Simulation summary

Crystal	Symmetry	Functional	Debye temperature (elastic) [K]
ordered Ga<sub>0.25</sub>Al<sub>0.75</sub>As<sub>0.75</sub>Sb<sub>0.25</sub>	R3m, no. 160	PET-OMat-S (machine-learned potential)	334.5
In<sub>2</sub>Ga<sub>4</sub>AlP<sub>7</sub>	Imm2, no. 44	PET-MAD-S 1.6 (machine-learned potential)	384.8